Computed values

[TM] Y2Pt9Sb [P4/mmm], Zr substituting for Y, 1 in 4: density of states within about 0.4 eV of the Fermi energy = 0.448 states/eV per atom
[HSE03] Ta2BP [P63/mmc], neutral Ta vacancy, 32-atom cell: density of states within about 0.4 eV of the Fermi energy = 0.279 states/eV per atom
[DFT (r2SCAN)] Sc5ZrRu6 [C2/m]: density of states within about 0.4 eV of the Fermi energy = 0.744 states/eV per atom
[DFT (r2SCAN)] monoclinic Ti3Ta2Nb2N7 [Cm, No. 8], neutral N vacancy (V(N)) (next to 3 Nb, 2 Ta and 1 Ti), 42-atom cell: density of states within about 0.4 eV of the Fermi energy = 0.479 states/eV per atom
[WC] hexagonal Mg9Si5 [P63/m, No. 176], As on the Si site (As(Si)) (site 1 of 3), 1 in 10: density of states within about 0.4 eV of the Fermi energy = 0.219 states/eV per atom
[hybrid DFT (HSE06)] trigonal NbW3Se4Te4 [P3m1, No. 156] (remark: doubtful): density of states within about 0.4 eV of the Fermi energy = 0.200 states/eV per atom
[DFT (PBEsol)] tetragonal Rh5CuAl4 [P4/mmm, No. 123]: density of states within about 0.4 eV of the Fermi energy = 0.395 states/eV per atom
[hybrid DFT (HSE06)] Mg14ZnSi [P-6m2], neutral Mg vacancy (next to 10 Mg and 2 Zn), 32-atom cell: density of states within about 0.4 eV of the Fermi energy = 0.343 states/eV per atom
[r2SCAN+rVV10] tetragonal Sr2Pd4GeAs3 [P-4m2, No. 115], neutral Sr vacancy (V(Sr)), 30-atom cell: density of states within about 0.4 eV of the Fermi energy = 0.507 states/eV per atom
[DFT (r2SCAN)] trigonal W3Mo3Cr2N8 [P3m1, No. 156], Sb on the Mo site (Sb(Mo)) (site 3 of 3), 16.7% Sb: density of states within about 0.4 eV of the Fermi energy = 0.459 states/eV per atom
[HISS] monoclinic Ba4Ga2O [P21/m, No. 11]: density of states within about 0.4 eV of the Fermi energy = 0.603 states/eV per atom
[DFT (LDA)] rhombohedral Fe2TlSnO6 [R3, No. 146]: density of states within about 0.4 eV of the Fermi energy = 0.515 states/eV per atom, spin polarization near EF = -5.90 %, largest local spin magnetic moment μ_spin = 3.590 μ_B